Task: estimate the PBEsol ΔSCF on r2SCAN+rVV10 geometries result for a Si atom (bonded to 4 O) of intact adsorbed Si(OEt)4 on Ru(0001), with a quarter layer of O in hcp hollows (2×2) (coverage 0.99 per nm²) (remark: not checked against measurements; the hole is probably overscreened in this small cell).
Answer: core-level Si 2p3/2 binding-energy shift (relative to Si bonded to 4 O in gaseous Si(OEt)4, after adding the adsorbate-free surface's work function) 0.56 eV

Q: What does PBEsol ΔSCF on r2SCAN+rVV10 geometries give for a Si atom (in C4H11OSi; bonded to O and 2 C, and to O of the surface) of the adsorbed product of the step O-H* + SiMe3(OEt) → O-SiMe2(OEt)* + CH4 on a-SiO2 (4.1 OH/nm²) (adsorbed at an areal density of 0.69/nm²) (remark: not checked against measurements; one small patch, and a learned potential made the glass; the surface is metastable, as it has a lower form; the product may have lower forms)?
A: The core-level Si 2p3/2 binding-energy shift (relative to Si bonded to O and 3 C in gaseous SiMe3(OEt)) is 0.94 eV.

Q: What does r2SCAN ΔSCF on r2SCAN+rVV10 geometries give for a Si atom (bonded to 3 Cl and Si, and to Si of the surface) of intact adsorbed Si2Cl6 on TiSi2(001) (Strukturbericht C54, clean surface) (adsorbed at an areal density of 0.64/nm²) (remark: not checked against measurements; the thin slab distorts; the surface is metastable, as it has a lower form; partly dissociated, with a bond stretched by over 18%; at best metastable, as a reacted form is lower; a bond of the surface opens)?
A: The Si 2p3/2 core-electron binding energy shift (ΔCEBE) from Si attached to 3 Cl and another Si in an isolated Si2Cl6 molecule, with the adsorbate-free slab's work function added is -4.11 eV, the initial-state part of the Si 2p3/2 XPS chemical shift relative to silicon with 3 Cl and one Si as bonded neighbors in Si2Cl6 vapor (work function of the surface before adsorption added) is -1.33 eV and the final-state part of ΔBE(Si 2p3/2) vs. Si bonded to 3 Cl and Si in Si2Cl6(g) (work function Φ of the adsorbate-free surface added) is -2.78 eV.

Q: What does HSE06 ΔSCF on r2SCAN+rVV10 geometries give for a Si atom (in Cl5Si2; bonded to 3 Cl and Si) of reacted Si2Cl6 (split into Cl5Si2 (on Al and O) and Cl (on Al)) on bare α-Al2O3(0001) (coverage 0.73 per nm²) (remark: not checked against measurements; other products may be lower)?
A: The ΔE_B(Si 2p3/2) relative to Si coordinated by 3 Cl and one Si in Si2Cl6 gas is -1.77 eV.

Task: estimate the r2SCAN ΔSCF on r2SCAN+rVV10 geometries result for a Si atom (in H4NSi; bonded to 2 H and N, and to N of the surface) of the adsorbed product of the step N-SiH2I* + NH3 → N-SiH2(NH2)* + HI (earlier: SiH2I2 binds at N-H and loses I as HI) on β-Si3N4(0001) with 6.0 NH2 and 6.0 NH per nm² (coverage 0.67 per nm²) (remark: not checked against measurements; the product may have lower forms).
Answer: ΔBE(Si 2p3/2) vs. Si bonded to 2 H and 2 I in SiH2I2(g) -2.64 eV, initial-state ΔBE of Si 2p3/2 (reference: Si bonded to 2 H and 2 I in SiH2I2 vapor) -2.32 eV and final-state (relaxation) contribution to the Si 2p3/2 binding-energy shift vs Si bound to 2 H and 2 I in gaseous SiH2I2 -0.32 eV

Task: estimate the PBEsol ΔSCF on r2SCAN+rVV10 geometries result for a Si atom (bonded to O and 3 C) of intact adsorbed SiMe3(OMe) on hydroxylated monoclinic HfO2(-111) surface (2.3 terminal OH/nm², 2.3 bridging OH/nm²) (adsorbed at an areal density of 0.76/nm²) (remark: not checked against measurements; at best metastable, as a reacted form is lower).
Answer: core-level Si 2p3/2 binding-energy shift (relative to Si bonded to O and 3 C in gaseous SiMe3(OMe)) 0.17 eV

Q: What does r2SCAN ΔSCF on r2SCAN+rVV10 geometries give for a Si atom (bonded to 3 C and N) of intact adsorbed SiMe3(NMe2) on bare Si(100) slab with p(2×2) dimer buckling (adsorbed at an areal density of 0.85/nm²) (remark: not checked against measurements)?
A: The Si 2p3/2 binding energy shift with respect to Si bound to one N and 3 C in gaseous (dimethylamino)trimethylsilane is 0.84 eV, the initial-state part of the Si 2p3/2 shift (relative to Si bonded to N and 3 C in gaseous SiMe3(NMe2)) is 2.34 eV and the final-state (screening) part of the Si 2p3/2 shift (relative to Si bonded to N and 3 C in gaseous SiMe3(NMe2)) is -1.50 eV.

Task: estimate the RPBE ΔSCF on r2SCAN+rVV10 geometries result for a Si atom (bonded to 2 H, and to 3 Mo of the surface) of intact adsorbed SiH4 on pristine Mo(110) (adsorbed at an areal density of 0.89/nm²) (remark: not checked against measurements; partly dissociated, with a bond stretched by over 18%; at best metastable, as a reacted form is lower).
Answer: ΔBE(Si 2p3/2) vs. Si bonded to 4 H in gas-phase SiH4, after adding the work function Φ of the adsorbate-free surface -2.53 eV